Calculated properties

When BAlAsSb [R3m, no. 160] is calculated with PBE, the harmonic average of the effective mass of holes over crystal directions is 0.203 m0.